cubic Dy2O3, Co atom occupying a Dy lattice site, 8a site, CN = 6 (O), d_avg = 2.28 Å
functional: HSE06
remark: this method missed its lab check on levels
free-to-bound emission linewidth at 300 K (electron capture in charge state 0): 0.69 eV

triclinic Ge4S3Se (P-1), Bi atom occupying a S lattice site, ordered compound, not a random alloy, Wyckoff site 2i, 3 × Ge at d_avg = 2.43 Å
functional: DD-RSH-CAM
remark: may be too deep; a charge may not be stable; this method missed its lab check on levels
free-to-bound emission linewidth at 300 K (electron capture in charge state 0): 0.25 eV

cubic AlGa3P4 (P-43m), Ca atom occupying a Ga lattice site, chemically ordered alloy
functional: HSE06
remark: not checked against measurements
free-to-bound emission linewidth at 300 K (electron capture in charge state 0): 0.27 eV

zircon-type HfO4Si, vanadium atom occupying a Hf lattice site
functional: HSE06
remark: this method missed its lab check on levels
free-to-bound emission linewidth at 300 K (electron capture in charge state 0): 0.77 eV

rhombohedral LaAlO3 (R-3c), interstitial Ta
functional: HSE06
remark: a lower state may be missing; the guest may have taken a host atom's site; an unsure finite-size correction; this method missed its lab check on levels
emission bandwidth at 300 K for hole capture by a center of charge +4: 0.60 eV